Computed values

HISS predicts that Mn on Hf's site in monoclinic HfO2 (space group P21/c) (net spin 4 μB at charge +1 and 3 μB at charge 0) (remark: the spin is unsure; such values missed their lab check) has a lattice relaxation energy in charge state +1, starting from the relaxed structure of charge state 0 of 1.23 eV, an electron–phonon coupling strength (Huang–Rhys factor) in charge state +1, from the geometry of charge state 0 of 36, a ħΩ (charge +1, +1/0 configuration coordinate) of 29 meV, a lattice relaxation energy in charge state 0, starting from the relaxed structure of charge state +1 of 1.37 eV, an electron–phonon coupling strength (Huang–Rhys factor) in charge state 0, from the geometry of charge state +1 of 38 and a ħΩ (charge 0, +1/0 configuration coordinate) of 32 meV.